Computed values

## ZrZn3 (Pmmn, #59)
r2SCAN results
colour CIELAB (L*): 73
colour CIELAB (a*): 1
colour CIELAB (b*): 7
colour CIELAB (C*): 7

## La2Cu7Al (P-4m2, #115)
r2SCAN results
nearest neighbours (Cu–Cu): 2.43 Å
nearest neighbours (Cu–Al): 2.47 Å
nearest neighbours (La–Cu): 3.16 Å

## Ag2Sc2TiS6 (P-31m)
r2SCAN results
electron effective mass: 0.80 m_e

## KBeAs (Pnma, #62)
r2SCAN results
energy above hull: 0.0 meV/atom
cohesive energy: 3.07 eV/atom
density: 2.79 g/cm³